First-principles data

formula & symmetry & case & functional & result \\
\hline
NaBiHg4Se3 & P-43m & start: HSE06 & G0W0 from HSE06 with spin-orbit coupling & energy margin of the topological classification (G0W0) 0.90 eV; E_inv (G0W0, negative for inverted bands) -1.34 eV; lasting inversion energy E_inv at the G_0W_0 level -0.90 eV \\
NaHgSb & P63mc & start: HSE06 & G0W0 from HSE06 with spin-orbit coupling & energy margin of the topological classification (G0W0) 0.53 eV; E_inv (G0W0, negative for inverted bands) -0.53 eV; lasting inversion energy E_inv at the G_0W_0 level -0.53 eV \\
HgSbSe & R-3m & start: HSE06 & G0W0 from HSE06 with spin-orbit coupling & energy margin of the topological classification (G0W0) 0.09 eV; E_inv (G0W0, negative for inverted bands) 0.09 eV; lasting inversion energy E_inv at the G_0W_0 level 0.09 eV \\
LiTaNb2N4 & Pmma & start: HSE06 & G0W0 from HSE06 with spin-orbit coupling & energy margin of the topological classification (G0W0) 0.91 eV; E_inv (G0W0, negative for inverted bands) -0.94 eV; lasting inversion energy E_inv at the G_0W_0 level -0.91 eV \\
TeSe2 & P-3m1 & start: HSE06 & G0W0 from HSE06 with spin-orbit coupling & energy margin of the topological classification (G0W0) 0.18 eV; E_inv (G0W0, negative for inverted bands) 0.18 eV \\
BaPb2 & P-3m1 & start: HSE06 & G0W0 from HSE06 with spin-orbit coupling & energy margin of the topological classification (G0W0) 0.12 eV; E_inv (G0W0, negative for inverted bands) -2.81 eV; lasting inversion energy E_inv at the G_0W_0 level -0.12 eV \\
SbAs & R-3m & start: HSE06 & G0W0 from HSE06 with spin-orbit coupling & energy margin of the topological classification (G0W0) 0.87 eV; E_inv (G0W0, negative for inverted bands) -0.87 eV; lasting inversion energy E_inv at the G_0W_0 level -0.87 eV \\
TaOsAs & F-43m & start: HSE06 & G0W0 from HSE06 with spin-orbit coupling & energy margin of the topological classification (G0W0) 0.92 eV; E_inv (G0W0, negative for inverted bands) 0.92 eV; lasting inversion energy E_inv at the G_0W_0 level 0.92 eV \\
InSn3Sb & C2/m & start: HSE06 & G0W0 from HSE06 with spin-orbit coupling & energy margin of the topological classification (G0W0) 0.45 eV; E_inv (G0W0, negative for inverted bands) -0.45 eV; lasting inversion energy E_inv at the G_0W_0 level -0.45 eV \\
WSi & P-6m2 & - & G0W0 from HSE06 with spin-orbit coupling & energy margin of the topological classification (G0W0) 0.20 eV \\
BaSn2Sb2 & R-3m & start: HSE06 & G0W0 from HSE06 with spin-orbit coupling & energy margin of the topological classification (G0W0) 0.07 eV; E_inv (G0W0, negative for inverted bands) 0.07 eV \\
Sr4Ca2PbSnO2 & P4/mmm & start: HSE06 & G0W0 from HSE06 with spin-orbit coupling & energy margin of the topological classification (G0W0) 0.23 eV; E_inv (G0W0, negative for inverted bands) -0.23 eV; lasting inversion energy E_inv at the G_0W_0 level -0.23 eV \\